Computed values

We ran DFT-PBEsol on Hf2Zr7 (P-62m) and found that its C33 is 198.7 GPa, its C44 is 32.47 GPa, its ν (Hill average) is 0.325, its speed of sound (longitudinal, polycrystalline) is 4.335 km/s, its transverse wave speed cT in a polycrystalline solid is 2.207 km/s and its elastic Debye temperature θD is 262.1 K.
When Ti4Nb3 (#139) is calculated with DFT-PBEsol, the C33 is 168.8 GPa, the C44 is 14.48 GPa, the ν (Hill average) is 0.407, the speed of sound (longitudinal, polycrystalline) is 5.096 km/s, the transverse wave speed cT in a polycrystalline solid is 2.013 km/s and the elastic Debye temperature θD is 264.5 K.
When Rb2NiH4 (I4/mmm) is calculated with GAM, the C33 is 28.97 GPa, the C44 is 5.78 GPa, the ν (Hill average) is 0.292, the speed of sound (longitudinal, polycrystalline) is 2.987 km/s, the transverse wave speed cT in a polycrystalline solid is 1.618 km/s and the elastic Debye temperature θD is 194.8 K.
When Ga3Al2As2Sb3 (#119) is calculated with DFT-PBEsol, the C33 is 88.71 GPa, the C44 is 41.81 GPa, the ν (Hill average) is 0.260, the calculated Vickers hardness (empirical relation) is 5.066 GPa, the speed of sound (longitudinal, polycrystalline) is 4.590 km/s and the transverse wave speed cT in a polycrystalline solid is 2.615 km/s.
When La4ZnAl2 (R-3m) is calculated with DFT-PBEsol, the C33 is 80.37 GPa, the C44 is 13.84 GPa, the ν (Hill average) is 0.334, the speed of sound (longitudinal, polycrystalline) is 3.371 km/s, the transverse wave speed cT in a polycrystalline solid is 1.685 km/s and the elastic Debye temperature θD is 183.8 K.
When Pt3PdSe8 (R-3m) is calculated with rVV10, the C33 is 44.12 GPa, the C44 is 3.69 GPa and the ν (Hill average) is 0.349.
When IrRh2Al3 (#123) is calculated with DFT-PBEsol, the C33 is 346.4 GPa, the C44 is 126.8 GPa, the ν (Hill average) is 0.284, the speed of sound (longitudinal, polycrystalline) is 6.111 km/s, the transverse wave speed cT in a polycrystalline solid is 3.359 km/s and the elastic Debye temperature θD is 471.6 K.
We ran DFT-PBEsol on Ti3Ir2NiGa3 (P-62m) and found that its C33 is 270.8 GPa, its C44 is 101.5 GPa, its ν (Hill average) is 0.289, its speed of sound (longitudinal, polycrystalline) is 5.533 km/s, its transverse wave speed cT in a polycrystalline solid is 3.012 km/s and its elastic Debye temperature θD is 412.1 K.
We ran DFT-PBEsol on TaTi2SiC4 (#156) and found that its C33 is 291.6 GPa, its C44 is 39.55 GPa, its ν (Hill average) is 0.356, its speed of sound (longitudinal, polycrystalline) is 6.808 km/s, its transverse wave speed cT in a polycrystalline solid is 3.218 km/s and its elastic Debye temperature θD is 464.5 K.
We ran DFT-PBEsol on Sc2Au3Ag (P4mm) and found that its C33 is 240.9 GPa, its C44 is 60.19 GPa and its ν (Hill average) is 0.316.
When NaBaNb2O6 (#123) is calculated with DFT-HSE06, the C33 is 393.0 GPa, the C44 is 91.00 GPa and the ν (Hill average) is 0.263.
When BaSr2Ag6 (#191) is calculated with DFT-PBEsol, the C33 is 40.30 GPa, the C44 is 20.65 GPa, the ν (Hill average) is 0.312, the speed of sound (longitudinal, polycrystalline) is 3.138 km/s, the transverse wave speed cT in a polycrystalline solid is 1.640 km/s and the elastic Debye temperature θD is 183.3 K.
We ran DFT-PBEsol on LaIrSbO (#129) and found that its C33 is 93.01 GPa, its C44 is 53.86 GPa, its ν (Hill average) is 0.274, its speed of sound (longitudinal, polycrystalline) is 4.050 km/s, its transverse wave speed cT in a polycrystalline solid is 2.260 km/s and its elastic Debye temperature θD is 278.9 K.
When Ta3Mo5 (#107) is calculated with DFT-PBEsol, the C33 is 414.5 GPa, the C44 is 91.54 GPa, the ν (Hill average) is 0.320, the speed of sound (longitudinal, polycrystalline) is 5.460 km/s, the transverse wave speed cT in a polycrystalline solid is 2.810 km/s and the elastic Debye temperature θD is 371.1 K.
We ran DFT-PBEsol on V2Ir3Al (P4/mmm) and found that its C33 is 391.0 GPa, its C44 is 170.6 GPa, its ν (Hill average) is 0.279, its speed of sound (longitudinal, polycrystalline) is 5.705 km/s, its transverse wave speed cT in a polycrystalline solid is 3.158 km/s and its elastic Debye temperature θD is 440.4 K.
We ran DFT-PBEsol on LaCoPdSb2 (#129) and found that its C33 is 177.2 GPa, its C44 is 42.29 GPa, its ν (Hill average) is 0.330, its speed of sound (longitudinal, polycrystalline) is 4.434 km/s, its transverse wave speed cT in a polycrystalline solid is 2.232 km/s and its elastic Debye temperature θD is 272.6 K.